[r²SCAN+U] CoCa4O6 in R-3c: Co 3d orbital occupancy per atom = 7.0, Co 3d-band center vs. VBM (occupied states) = -3.34 eV, O 2p orbital occupancy per atom = 5.2, O 2p-band center vs. VBM (occupied states) = -1.79 eV
[r2SCAN meta-GGA] Rh3LaBP in Cmcm: mean atomic volume = 16.3 Å³/atom
[r²SCAN+rVV10] C3H3CuN2 in P21/c: B0 = 15 GPa
[r²SCAN+rVV10 shifted to the HSE06 gap] Sr2CaBi2 in P-3m1: ordinary refractive index at 589 nm = 3.83, refractive index at 589 nm for light polarized along c = 3.90
[r2SCAN meta-GGA] SnGaMg6 in Amm2: Ga 4s orbital occupancy per atom = 1.7, occupied Ga 4s band centre relative to EF = -5.75 eV, Ga 4p orbital occupancy per atom = 3.1, occupied Ga 4p band centre relative to EF = -2.78 eV, Sn 5s orbital occupancy per atom = 1.8, occupied Sn 5s band centre relative to EF = -7.41 eV
[r2SCAN meta-GGA] Au2SrGe2 in I4/mmm: D(EF) = 0.30 per eV per atom
[r²SCAN+rVV10] 2H-SnS2 in P-3m1: average atomic basin volume of tin from Bader analysis = 14.4 Å^3, average atomic basin volume of sulfur from Bader analysis = 27.4 Å^3
[HSE06 hybrid DFT] HgNa2CsF6 in C2/m: magnitude of the largest Hg magnetic moment within atomic spheres = 0.36 μB, magnitude of the largest F magnetic moment within atomic spheres = 0.17 μB
[r2SCAN meta-GGA] InMg2La in F-43m: D(EF) = 0.33 per eV per atom
[r2SCAN meta-GGA] Ga6Ir7Hf4 in Im-3m: volume-normalised absorption cross-section of a small spherical particle in water over 400–700 nm = 7.0 μm²/μm³, volume-normalised absorption cross-section of a small spherical particle in water over 700–1350 nm = 3.5 μm²/μm³
[r²SCAN+rVV10] WRbCsS4 in P2_1/m: hull distance = 5 meV/atom, cohesive energy (E_coh) = 4.38 eV atom⁻¹, theoretical density = 4.00 g/cm³, formation enthalpy with spin-orbit coupling = -1.180 eV atom⁻¹
[r2SCAN meta-GGA] BaPd2GeAs in I4/mmm: Ge 4p orbital occupancy per atom = 2.9, occupied Ge 4p band centre relative to EF = -2.88 eV, As 4s orbital occupancy per atom = 1.7, occupied As 4s band centre relative to EF = -11.06 eV, As 4p orbital occupancy per atom = 3.9, occupied As 4p band centre relative to EF = -3.24 eV